Calculated properties

At the r2SCAN+rVV10 level, NaTl<sub>3</sub>Sb<sub>2</sub>Te<sub>6</sub> in C2/m shows a plasma frequency of 2.45 eV, a rms Fermi velocity of 4.03 ×10⁵ m/s, a resistivity times mean free path of 35.6 ×10⁻¹⁶ Ω m², a lowest plasma frequency of 2.10 eV, a highest plasma frequency of 2.82 eV and a resistivity times mean free path along best axis of 26.9 ×10⁻¹⁶ Ω m².